First-principles data

crystal & method & remark & bond dissociation energy at 0 K [eV] \\
\hline
gas-phase dissociation GaMe3(CO) → GaMe2(CO) + CH3 & B2GP-PLYP-D3(BJ)//ωB97X-D3(BJ) & not checked against measurements & 2.95 \\
gas-phase dissociation i-Si4H10 → Si(SiH3)3 + H & r2SCAN-D4//ωB97X-D3(BJ) & not checked against measurements & 3.39 \\
reaction GaCl(OH)$_2$(g) → Ga(OH)$_2$(g) + Cl(g) & PBE0-D3(BJ)//ωB97X-D3(BJ) & not checked against measurements & 4.21 \\
gas-phase dissociation MoO2Cl(OtBu) → MoO2(OtBu) + Cl & PBE0-D3(BJ)//ωB97X-D3(BJ) & not checked against measurements & 4.31 \\
gas-phase dissociation Si(iBu)Cl3 → Si(iBu)Cl2 + Cl & B2GP-PLYP-D3(BJ)//ωB97X-D3(BJ) & not checked against measurements & 4.70 \\
the gas-phase dissociation SbF5 → SbF4 + F & B2GP-PLYP-D3(BJ)//ωB97X-D3(BJ) & not checked against measurements & 4.22 \\
gas-phase dissociation FeCpCl(CO) → FeCp(CO) + Cl & B2GP-PLYP-D3(BJ)//ωB97X-D3(BJ) & not checked against measurements; a ground state's spin is unsure; spin-contaminated & 3.54 \\
gas-phase dissociation TiCpCl3 → TiCpCl2 + Cl & r2SCAN-D4//ωB97X-D3(BJ) & not checked against measurements & 3.86 \\
PtCl → Pt + Cl (gas phase) & ωB97M-V//ωB97X-D3(BJ) & not checked against measurements; a ground state's spin is unsure & 3.41 \\
gas-phase dissociation Si(allyl)H3 → SiH3 + allyl & PBE0-D3(BJ)//ωB97X-D3(BJ) & not checked against measurements & 2.88 \\
gas-phase dissociation InMe2(SiMe3) → InMe2 + SiMe3 & PBE0-D3(BJ)//ωB97X-D3(BJ) & not checked against measurements & 2.55 \\
the gas-phase dissociation HfCl2(NMe2)2 → HfCl(NMe2)2 + Cl & B2GP-PLYP-D3(BJ)//ωB97X-D3(BJ) & not checked against measurements & 5.53 \\
reaction BrNO(g) → NBr(g) + O(g) & r2SCAN-D4//ωB97X-D3(BJ) & not checked against measurements & 5.56 \\
the gas-phase dissociation MoCp2H → MoCp2 + H & r2SCAN-D4//ωB97X-D3(BJ) & not checked against measurements & 2.67 \\
the gas-phase dissociation GeHI3 → GeI3 + H & ωB97M-V//ωB97X-D3(BJ) & not checked against measurements & 2.95 \\
gas-phase dissociation BeMe2 → BeMe + CH3 & ωB97M-V//ωB97X-D3(BJ) & not checked against measurements & 4.14 \\
the gas-phase dissociation BH2Et → BH2 + C2H5 & ωB97M-V//ωB97X-D3(BJ) & not checked against measurements & 4.41 \\
FeH(CO)$_3$ + CO dissociation channel of the isolated FeH(CO)$_4$ molecule & PBE0-D3(BJ)//ωB97X-D3(BJ) & not checked against measurements & 1.39 \\
reaction PH$_2$(SH)(g) → PH(SH)(g) + H(g) & ωB97M-V//ωB97X-D3(BJ) & not checked against measurements & 3.20 \\
reaction MoF$_2$Cl$_2$(g) → MoF$_2$Cl(g) + Cl(g) & PBE0-D3(BJ)//ωB97X-D3(BJ) & not checked against measurements & 3.35 \\
the gas-phase dissociation MoCl(CO)5 → MoCl(CO)4 + CO & ωB97M-V//ωB97X-D3(BJ) & not checked against measurements & 1.06 \\
gas-phase dissociation In(SiMe3)Cl2 → InCl2 + SiMe3 & B2GP-PLYP-D3(BJ)//ωB97X-D3(BJ) & not checked against measurements & 2.89 \\
gas-phase dissociation CuCp(NMe3) → CuCp + NMe3 & r2SCAN-D4//ωB97X-D3(BJ) & not checked against measurements & 1.79 \\
the gas-phase dissociation SnF4(PMe3) → SnF3(PMe3) + F & r2SCAN-D4//ωB97X-D3(BJ) & not checked against measurements & 4.87 \\